ordered Cd0.25Zn0.75S0.75Te0.25 [Cm], +3% uniaxial strain parallel to [100]
functional: r2SCAN
E_strain: 4.391 meV atom⁻¹
σ_uniaxial (tensile > 0): 2.050 GPa

Ag2HgGeS3Te [Cm], +3% biaxial strain in the (001) plane, other dimensions held
functional: optPBE-vdW
E_strain: 10.80 meV atom⁻¹
mean in-plane stress σ_∥ (positive = tensile): 2.207 GPa

Ga2At3 [I4_1/amd], +0.75% (110) biaxial strain
functional: PBEsol
E_strain: 0.398 meV atom⁻¹
mean in-plane stress σ_∥ (positive = tensile): 0.240 GPa

ordered InP0.8Sb0.2 [Imm2], -2.4% (100) biaxial strain
functional: GFN1-xTB (tight binding)
E_strain: 9.589 meV atom⁻¹
mean in-plane stress σ_∥ (positive = tensile): -2.274 GPa

Ag2CuSbTe4 [I-42m], +1% uniaxial strain parallel to [100]
functional: PET-OMAD-S (machine-learned potential)
E_strain: 0.163 meV atom⁻¹
σ_uniaxial (tensile > 0): 0.189 GPa

ordered In0.8Al0.2Sb0.6P0.4 [Cm], -0.5% (001) biaxial strain
functional: r2SCAN+D4
E_strain: 0.396 meV atom⁻¹
mean in-plane stress σ_∥ (positive = tensile): -0.431 GPa

AlInGa2As3Sb [Amm2], +1.5% biaxial strain in the (001) plane
functional: r2SCAN+SOC
E_strain: 3.435 meV atom⁻¹
mean in-plane stress σ_∥ (positive = tensile): 1.402 GPa

Pb5SnS4Se2 [P-3m1], +1.2% (11-20) biaxial strain
functional: SevenNet-l3i5 (machine-learned potential)
E_strain: 2.022 meV atom⁻¹
mean in-plane stress σ_∥ (positive = tensile): 0.962 GPa

half-Heusler ZrRhBi, +1% (001) biaxial strain
functional: r2SCAN
E_strain: 2.997 meV atom⁻¹
mean in-plane stress σ_∥ (positive = tensile): 2.171 GPa

β-cristobalite silicon dioxide [I-42d], [110], [001] shear strain component = +3%
functional: TPSS
E_strain: 1.140 meV atom⁻¹
shear component of the stress tensor: 0.855 GPa

ordered PbSnS1.5Se0.5 [R-3m], uniaxially strained by -4.5% along [0001], zero transverse strain
functional: r2SCAN
E_strain: 14.19 meV atom⁻¹
σ_uniaxial (tensile > 0): -3.899 GPa

Y4Te3S4 [C2/m], [100], [010] shear strain component = +1.2%
functional: LDA
E_strain: 0.340 meV atom⁻¹
shear component of the stress tensor: 0.351 GPa

H6O2ICl [R3m], -2% (0001) biaxial strain
functional: r2SCAN+D3(BJ)
E_strain: 1.034 meV atom⁻¹
mean in-plane stress σ_∥ (positive = tensile): -0.584 GPa

B3 beryllium sulphide, +2% uniaxial strain parallel to [001]
functional: PBEsol
E_strain: 2.037 meV atom⁻¹
σ_uniaxial (tensile > 0): 2.508 GPa

ordered Mg0.2Zn0.8Se0.6Te0.4 [R3m], -2% (0001) biaxial strain
functional: r2SCAN+rVV10
E_strain: 7.202 meV atom⁻¹
mean in-plane stress σ_∥ (positive = tensile): -2.330 GPa

Ag2HgSnS4 [I-42m], -0.5% uniaxial strain parallel to [001]
functional: r2SCAN
E_strain: 0.052 meV atom⁻¹
σ_uniaxial (tensile > 0): -0.138 GPa

CdSnS2 [C2/m], -1.2% (001) biaxial strain
functional: PBEsol
E_strain: 2.297 meV atom⁻¹
mean in-plane stress σ_∥ (positive = tensile): -1.427 GPa

Pb3CdSe4 [C2/m], -2.25% (010) biaxial strain, out-of-plane dimension fixed
functional: LDA
E_strain: 12.48 meV atom⁻¹
mean in-plane stress σ_∥ (positive = tensile): -3.595 GPa

AuInTe2 [P1], -1.6% biaxial strain in the (001) plane
functional: r2SCAN
E_strain: 3.016 meV atom⁻¹
mean in-plane stress σ_∥ (positive = tensile): -0.940 GPa

Ba2MgF6 [I4/mmm], +0.75% (001) biaxial strain
functional: PBEsol
E_strain: 0.590 meV atom⁻¹
mean in-plane stress σ_∥ (positive = tensile): 0.848 GPa

Fr2RbH3 [I4/mmm], -3% (100) biaxial strain, out-of-plane dimension fixed
functional: PBEsol
E_strain: 4.577 meV atom⁻¹
mean in-plane stress σ_∥ (positive = tensile): -0.871 GPa

Cd2Hg2ZnSe5 [Cm], +1.5% biaxial strain in the (001) plane
functional: SG4
E_strain: 2.025 meV atom⁻¹
mean in-plane stress σ_∥ (positive = tensile): 0.844 GPa

rock-salt MgSe [Fm-3m], +1.2% uniaxial strain along [001]
functional: PET-OMat-S (machine-learned potential)
E_strain: 0.937 meV atom⁻¹
σ_uniaxial (tensile > 0): 1.155 GPa

delta′-dititanium nitride [I4_1/amd], -2% (100) biaxial strain
functional: GFN1-xTB (tight binding)
E_strain: 4.640 meV atom⁻¹
mean in-plane stress σ_∥ (positive = tensile): -3.598 GPa